Computed values

## free-standing HfO2 slab (parent phase: monoclinic P21/c, orientation: (001), cation layers: 7), bare
HSE06 on r2SCAN+rVV10 geometries results
remark: not checked against measurements; the k-mesh can miss a band edge
mean electron affinity χ of the two faces, referenced to the bulk conduction band minimum: 2.83 eV

## Pca2_1 ZrO2 (001) slab in vacuum (12 cation layers), polar axis c, with 1 × (OH⁻ added on the positive face and H⁺ added on the negative face) per 27 Å² cell
r2SCAN+rVV10 results
remark: not checked against measurements; sensitive to the arrangement of H; the k-mesh can miss a band edge
electron affinity E_vac − E_C (bulk E_C, surface with positive bound polarization charge): 2.52 eV
electron affinity E_vac − E_C (bulk E_C, surface with negative bound polarization charge): 2.16 eV

## free-standing Hf0.5Zr0.5O2 slab (parent phase: monoclinic P21/c, orientation: (-111), cation layers: 5), Hf and Zr in alternate planes, with 1 × (O replaced by 2 F) on each face per 44 Å² cell
r2SCAN+rVV10 results
remark: not checked against measurements; the k-mesh can miss a band edge
electron affinity χ referenced to the bulk CBM on the side with the higher vacuum level: 3.14 eV
E_ea relative to the bulk conduction-band edge (face with the lower vacuum energy): 3.06 eV